{"compound": "Cu6 Ir1 Ni1", "space_group": "P4/mmm", "system": "+1% (001) biaxial strain", "method": "DFT-PBEsol", "volume per atom [A^3/atom]": 11.7}
{"compound": "Bi3 Cs1 Mg4", "space_group": "P4/mmm", "method": "DFT (r2SCAN)", "me* [m_e]": 0.35}
{"compound": "Hg1 Pb2 Se1 Sn3 Te5", "space_group": "Cm", "method": "HLE17", "DOS within ~0.4 eV of EF [states/eV per atom]": 0.261}
{"compound": "ordered W₀.₅Mo₀.₅Se₀.₇₅Te₁.₂₅", "space_group": "Cm", "system": "at 8 gigapascals", "method": "GW (G₀W₀@r²SCAN)", "calculated minimum direct band gap [eV]": 1.237}